## NaNbAs₂O₇ in #1
r²SCAN results
average Bader volume of Na: 9.6 Å^3
average Bader volume of Nb: 9.5 Å^3
average Bader volume of As: 12.1 Å^3
average Bader volume of O: 15.5 Å^3

## CsKGeSe2S in C2/m
r2SCAN+rVV10 results
average Bader volume of Cs: 39.0 Å^3
average Bader volume of K: 22.8 Å^3
average Bader volume of Ge: 14.9 Å^3
average Bader volume of Se: 43.0 Å^3
average Bader volume of S: 34.0 Å^3

## HoMgSn in #139
r²SCAN results
average Bader volume of Ho: 19.5 Å^3
average Bader volume of Mg: 10.3 Å^3
average Bader volume of Sn: 45.1 Å^3

## Mn₂Rh₅SnB₂ in #127
r²SCAN results
average Bader volume of Mn: 11.4 Å^3
average Bader volume of Rh: 16.2 Å^3
average Bader volume of Sn: 14.9 Å^3
average Bader volume of B: 6.9 Å^3

## NiPtZn₂ in #225
r²SCAN results
average Bader volume of Ni: 11.9 Å^3
average Bader volume of Pt: 19.1 Å^3
average Bader volume of Zn: 10.5 Å^3

## C₂₆H₁₄F₄I₂N₆ in #2
r2SCAN+rVV10 results
average Bader volume of C: 10.0 Å^3
average Bader volume of H: 6.4 Å^3
average Bader volume of N: 12.5 Å^3
average Bader volume of I: 43.2 Å^3
average Bader volume of F: 15.2 Å^3

## SrRh₃Si₂ in #191
r²SCAN results
average Bader volume of Sr: 17.2 Å^3
average Bader volume of Rh: 19.5 Å^3
average Bader volume of Si: 12.1 Å^3

## YAgAs₂ in #129
r²SCAN results
average Bader volume of Y: 15.2 Å^3
average Bader volume of Ag: 17.8 Å^3
average Bader volume of As: 24.5 Å^3

## La₃ThPa₂N₆ in #12
r²SCAN results
average Bader volume of La: 21.8 Å^3
average Bader volume of Th: 19.8 Å^3
average Bader volume of Pa: 17.4 Å^3
average Bader volume of N: 14.1 Å^3

## Sc3ZrAl4 in Pmma
r²SCAN results
average Bader volume of Sc: 12.6 Å^3
average Bader volume of Zr: 19.2 Å^3
average Bader volume of Al: 24.3 Å^3

## HoRu₂SiC in #63
r²SCAN results
average Bader volume of Ho: 14.7 Å^3
average Bader volume of Ru: 17.1 Å^3
average Bader volume of Si: 13.1 Å^3
average Bader volume of C: 12.0 Å^3

## Ca₂ZnBi₂ in #72
r2SCAN+rVV10 results
average Bader volume of Ca: 15.8 Å^3
average Bader volume of Zn: 17.7 Å^3
average Bader volume of Bi: 49.0 Å^3